[EAM (force field)] MoNiCu [P-6m2]: softest optical mode frequency at q = 0 (negative if unstable) = -42.11 cm^-1
[PBEsol] BaAgGa3 [I4mm]: softest optical mode frequency at q = 0 (negative if unstable) = 66.73 cm^-1
[PBEsol] Fe2CoNi [R3m]: softest optical mode frequency at q = 0 (negative if unstable) = 56.52 cm^-1
[PBEsol] CuInSn [R-3m]: softest optical mode frequency at q = 0 (negative if unstable) = 57.12 cm^-1
[MACE-MPA-0 (machine-learned potential)] TiTaNbRh [F-43m]: softest optical mode frequency at q = 0 (negative if unstable) = 138.2 cm^-1
[PBEsol] Y3Zn2Ga [P4/mmm]: softest optical mode frequency at q = 0 (negative if unstable) = 83.55 cm^-1
[SevenNet-0 (machine-learned potential)] Y2InP [R-3m]: softest optical mode frequency at q = 0 (negative if unstable) = 87.72 cm^-1
[rVV10] AsSeCl [C2/m]: softest optical mode frequency at q = 0 (negative if unstable) = 62.05 cm^-1
[PBEsol] MgCuZn2Se4 [I-42m]: softest optical mode frequency at q = 0 (negative if unstable) = 68.52 cm^-1
[MACE-MPA-0 (machine-learned potential)] VW2Cr3 [P4/mmm]: softest optical mode frequency at q = 0 (negative if unstable) = 96.09 cm^-1
[rVV10] CdSn2O2Br2 [C2/m]: softest optical mode frequency at q = 0 (negative if unstable) = 52.86 cm^-1
[PBEsol] Ti2Rh3Cu [P-3m1]: softest optical mode frequency at q = 0 (negative if unstable) = 72.93 cm^-1
[PBEsol] indium(III) phosphate (InPO4) [I-4]: softest optical mode frequency at q = 0 (negative if unstable) = 99.02 cm^-1, orientationally averaged electronic relative permittivity ε_r,∞ = 2.542, polarization-averaged long-wavelength refractive index = 1.594, optical birefringence (extraordinary minus ordinary) = 0.014; vs observed: InPO4 (orthorhombic, Cmcm): refractive index 1.618 (middle principal value)
[PBEsol] Mg2Au3Cu [Cmmm]: softest optical mode frequency at q = 0 (negative if unstable) = 24.17 cm^-1
[SevenNet-l3i5+D3(BJ) (machine-learned potential)] Ba2HgAsBi [Cmc21]: softest optical mode frequency at q = 0 (negative if unstable) = 18.05 cm^-1
[PET-OMat-S (machine-learned potential)] Mg2Sc2Co [I4/mmm]: softest optical mode frequency at q = 0 (negative if unstable) = 112.2 cm^-1
[PBEsol] V2CSn MAX phase: softest optical mode frequency at q = 0 (negative if unstable) = 75.32 cm^-1
[PBEsol] Ru2RhNi2Al5 [P4mm]: softest optical mode frequency at q = 0 (negative if unstable) = 85.38 cm^-1
[MACE-MPA-0 (machine-learned potential)] Ta2Fe3Co [P63/mmc]: softest optical mode frequency at q = 0 (negative if unstable) = 59.40 cm^-1
[MEAM (force field)] Nb5Fe [Cmmm]: softest optical mode frequency at q = 0 (negative if unstable) = 80.72 cm^-1
[PBEsol] Cu2Ni3Ge2 [R-3m]: softest optical mode frequency at q = 0 (negative if unstable) = 90.52 cm^-1
[PBEsol] Sc2CrC2 [C2/m]: softest optical mode frequency at q = 0 (negative if unstable) = 170.1 cm^-1
[SevenNet-0 (machine-learned potential)] PbGeTeO6 [P312]: softest optical mode frequency at q = 0 (negative if unstable) = 68.27 cm^-1
[PBEsol] MgHg4STe4 [Imm2]: softest optical mode frequency at q = 0 (negative if unstable) = 13.88 cm^-1